Simulation summary

HSEsol gives a 2D slab of ZrSe$_{2}$I$_{2}$ a valence band maximum below the vacuum level of 6.5 eV.
HSE06 predicts that the (100) surface of Cs2PdI2Cl4 in I4/mmm (4.0 Å film) has a valence band maximum below the vacuum level of 7.0 eV.